DFT results

When an isolated slab with 3 metal-atom layers built from bulk ferroelectric Pca21 HfO₂ in the (001) orientation (polarization along c, 1 F⁻ adsorbed on the positive surface and 1 O replaced by F on the negative surface per 26 Å² cell) is calculated with PBEsol on r2SCAN+rVV10 geometries (remark: not checked against measurements), the surface energy (mean of both faces, relative to the crystal and free HF and H2O at 0 K) is 1.10 J/m², the energy relative to the bulk monoclinic (P21/c) phase and free HF and H2O at 0 K is 657.8 meV per cation, the energy of the crystal that it was cut from relative to the bulk monoclinic (P21/c) phase is 60.0 meV per cation, the energy change from the bare film (per pair of charges put on the faces, taking up HF and giving off H2O, negative if favorable) is -3.954 eV and the vacuum level at the polarization's positive face minus that at its negative face is -1.27 eV.

When a free-standing (1̄01) slab of monoclinic (P21/c) ZrO₂ with 12 cation layers (zero adsorbate coverage) is calculated with r2SCAN on r2SCAN+rVV10 geometries (remark: not checked against measurements), the surface energy (mean of both faces) is 1.46 J/m², the energy relative to the bulk monoclinic (P21/c) phase is 269.4 meV per cation and the magnitude of the difference between its faces' vacuum levels is 0.00 eV.